Simulation summary

unsupported slab model of β-Ga2O3(-201) built from 6 cation layers of the C2/m crystal, indexed using lattice parameters 12.2, 3.0 and 5.8 Å, 2×1 simulation cell, 4 H2O per 45 Å² added to each of the two surfaces
functional: one-shot HSE06 on r2SCAN+rVV10 orbitals and geometries
remark: not checked against measurements; some molecules are loosely bound and turn easily; sensitive to the arrangement of H; the k-mesh can miss a band edge
electron affinity (from the bulk band edge, mean of both faces): 3.83 eV

substrate-free ultrathin film of anatase-type TiO2 (parent space group I41/amd, (001) orientation, 6 cation layers), 2×2 slab model with a 57 Å² cross section, 3 NH3 added to each of its two faces
functional: r2SCAN+rVV10
remark: not checked against measurements; sensitive to the arrangement of H; the k-mesh can miss a band edge
electron affinity (from the bulk band edge, face with the higher vacuum level): 3.04 eV
electron affinity (from the bulk band edge, face with the lower vacuum level): 2.47 eV

(11-20) slab in vacuum with 10 cation layers cleaved from bulk wurtzite ZnO (space group P6_3mc), 1 O per face in a 29 Å² surface unit cell, each replaced with 2 F
functional: one-shot HSE06 on r2SCAN+rVV10 orbitals and geometries
remark: not checked against measurements; the k-mesh can miss a band edge
electron affinity (from the bulk band edge, mean of both faces): 5.03 eV

free-standing (010) slab of monoclinic (P21/c) ZrO2 with 6 cation layers, clean film held at +1.5% biaxial lattice strain
functional: HSE06 on r2SCAN+rVV10 geometries
remark: not checked against measurements; the k-mesh can miss a band edge
electron affinity (from the bulk band edge, mean of both faces): 3.49 eV